compound  space group  method  remark  result
Mn5O8  C2/m  PBEsol+DMFT at 600 K  -  magnetic-ion contribution to the states at the poorer edge of that gap 61 %
V₆Ni₁₆Si₇ G-phase  -  r2SCAN  the magnetic order is undecided  maximum magnetic moment on an individual atom 1.79 Bohr magnetons; net magnetization 0.12 T; absolute spin polarisation at the Fermi level 4 %; E(lowest non-FM order) − E(FM) -30 meV per magnetic atom
Rb₂AgTaSe₄  Fddd, no. 70  HSE06  -  theoretical smallest direct band-gap energy E_g,dir 2.96 eV
CsNiO₂  I4̄2d, no. 122  r2SCAN  -  maximum magnetic moment on an individual atom 1.62 Bohr magnetons; net magnetization 0.00 T; E(lowest non-FM order) − E(FM) -309 meV per magnetic atom